Computed values

hydroxylated monoclinic HfO2(-111), with 2.3 terminal OH, 2.3 bridging OH and 2.3 H2O per nm², reaction O-H* + Ti(OiPr)4 → O-Ti(OiPr)3* + iPrOH (first ligand exchange), 1.31 nm² cell by transition-state theory on HSE06-D3(BJ)//r2SCAN+rVV10 (remark: r2SCAN+rVV10 missed its lab check on barriers; a higher saddle may lie on the way) => base-10 logarithm of the rate constant (s⁻¹) at 100 °C, with the adsorbed state as the initial state 4.3, base-10 logarithm of the rate constant (s⁻¹) at 200 °C, with the adsorbed state as the initial state 6.1, base-10 logarithm of the rate constant (s⁻¹) at 300 °C, with the adsorbed state as the initial state 7.3, base-10 logarithm of the rate constant (s⁻¹) at 400 °C, with the adsorbed state as the initial state 8.1
gaseous Nb((CH3)3CN)(N(CH3)2)2(CH3O) by ωB97X-D3(BJ) => electric dipole moment 0.18 D
bare 4H-SiC(11-20), C atom (in CH3O; bonded to 3 H and O) of reacted MeOH (split into CH3O (on Si) and H (on C)), coverage 0.93 per nm² by HSE06 ΔSCF on r2SCAN+rVV10 geometries (remark: other products may be lower) => binding energy Eb of the carbon 1s level with respect to the vacuum level of the surface without adsorbates (calibrated to one measured line) 291.08 eV, C 1s CLS relative to the substrate component 3.18 eV
isolated Ta atom on a single MoTe2 layer by HSE06//r2SCAN+rVV10 (remark: the same calculation in r2SCAN+rVV10 missed its lab check on barriers; the adatom is metastable, as it's lower once it enters or rearranges the surface; it may sink or react before it hops; the program warned about an electronic state) => lowest hopping diffusion barrier 0.655 eV
tetragonal Al3Ti (titanium trialuminide) in I4/mmm, Ti substituting for Al and paired with an Al self-interstitial, lowest-energy structure identified, Al3Ti-type (D0_22) host by DFT (r2SCAN) => magnetic moment of the antisite Ti atom 0.47 μ_B
monoclinic InGaZnO4 (IGZO) in P2/m, rhodium incorporated on the gallium sublattice (RhGa), Ga and Zn ordered in rows, charge 0, spin 1, about Cs symmetry, nucleus: Ga with 5 O at 1.90 to 2.08 Å, 3.07 Å from the atom with the most spin by DD-PBE0 on HSE06 geometries (remark: the isotropic part lacks core polarization) => gallium-69 contact hyperfine constant -9.93 MHz, anisotropic part (A∥ − a_iso)/2 of the ⁶⁹Ga hyperfine interaction 0.46 MHz
the reaction CH3C(CH3)NCCH3* → CH3C(CH3)N* + CH3C* on Al-terminated NiAl(100) by harmonic transition-state theory on RPBE//rev-vdW-DF2 (remark: a structure isn't fully relaxed) => 200 °C forward rate constant, log10(k/s⁻¹) 8.2, 300 °C forward rate constant, log10(k/s⁻¹) 9.3, 400 °C forward rate constant, log10(k/s⁻¹) 10.1, log10(k_rev/s⁻¹) at 300 °C, per site at unit coverages -5.8
pristine anatase TiO2(101), F atom (bonded to C; one of 5 alike) of intact adsorbed hexafluoroacetylacetone (enol), coverage 0.86 × 10¹⁴ cm⁻² by PBEsol ΔSCF on r2SCAN+rVV10 geometries (remark: its lab check passed, but had no case like this; at best metastable, as a reacted form is lower) => binding energy Eb of the fluorine 1s level with respect to the vacuum level of the surface without adsorbates (calibrated to one measured line) 693.59 eV
clean α-Al2O3(0001) surface, band of the antisymmetric Si-C stretch of CH3 bonded to Si (mixed with the rock of CH3 bonded to Si; one mode per cell) at the reacting site after the step SiMe3Cl → SiMe3* + Cl*, computational cell 1.4 nm² in area by r2SCAN+rVV10 (remark: such values missed their lab check in r2SCAN+rVV10; other bonds also changed, which the equation doesn't show; the product may have lower forms) => harmonic wavenumber 695 cm⁻¹
hydroxylated monoclinic ZrO2(001), with 7.5 bridging OH per nm², N atom (in C9H24N3Zr; bonded to 2 C and Zr; one of 2 alike) of the adsorbed product of the step O-H* + Zr(NEtMe)4 → O-Zr(NEtMe)3* + HNEtMe, coverage 0.93 per nm² by HSE06 ΔSCF on r2SCAN+rVV10 geometries (remark: its lab check passed, but had no case like this; the product may have lower forms) => binding energy Eb of the nitrogen 1s level with respect to the vacuum level of the surface without adsorbates (calibrated to one measured line) 402.33 eV
cleavage of the Si–Ge bond by HF in water for the Si(OH)3-Ge(SiH3)3 cluster model of SiGe, with 3 extra explicit water molecules and 1 M etchant, via an associative route by PBE0-D3(BJ)/SMD//B3LYP-D4 (remark: this method missed its lab check; the change with temperature is unreliable; ωB97M-V's barriers for Ge and SiGe are far above those from measured etch rates) => per-bond log10 TST rate (rate in s⁻¹) for 1 M etchant at T = 80 °C 2.9
an antiparallel bilayer of CdI2-type ZnBr2 on PtSe2 in AbC BaC stacking, sites lettered from the bottom, anions in capitals, strained to a common lattice by rev-vdW-DF2 with spin-orbit coupling (remark: not checked against measurements) => theoretical energy band gap 1.15 eV
hexagonal TaB2 (tantalum diboride) in P6/mmm, vacancy-mediated indium diffusion, on the Ta sublattice, in a pair with one Ta vacancy by optB86b-vdW on r2SCAN geometries (remark: not checked against measurements) => impurity–vacancy binding energy (positive if attractive) 0.18 eV
bixbyite In2O3 in Ia-3, Hf on In's site next to a vacancy of In, charge -1, spin 1/2, on the In site with 6 O at a mean 2.18 Å and the In site with 6 O at a mean 2.19 Å, about C1 symmetry, nucleus: In with 6 O at 2.10 to 2.27 Å, 2.22 Å from the atom with the most spin by PBEsol on HSE06 geometries (remark: this charge is never the stable one; the sign means little, as η is near 1) => e²Qq/h of ¹¹⁵In 154 MHz
gaseous MoOCl(NMe2), name: chloro(dimethylamido)oxomolybdenum by G0W0@ωB97X-D3(BJ)//ωB97X-D3(BJ) (remark: not checked against measurements; a ground state's spin is unsure) => binding energy of occupied level 13, counted from the highest, with levels of like energy grouped 13.6 eV, binding energy of occupied level 14, counted from the highest, with levels of like energy grouped 13.8 eV, binding energy of occupied level 15, counted from the highest, with levels of like energy grouped 13.8 eV, binding energy of occupied level 16, counted from the highest, with levels of like energy grouped 13.9 eV, binding energy of occupied level 17, counted from the highest, with levels of like energy grouped 14.7 eV, binding energy of occupied level 18, counted from the highest, with levels of like energy grouped 16.0 eV
GaP in F-43m, interstitial Ni at the Ga core of the perfect 60° dislocation, Burgers vector 1/2⟨110⟩, line along ⟨110⟩, glide plane (111), core structure: glide set, with a 5/7 ring and a single period, one defect per 15.4 Å of line by DFT (r2SCAN) (remark: not checked against measurements) => Fermi level above the bulk VBM at which the defect at the core changes between charge states 0 and -1 0.90 eV, (+1/0) transition level above the bulk valence band maximum for the defect in bulk material 0.22 eV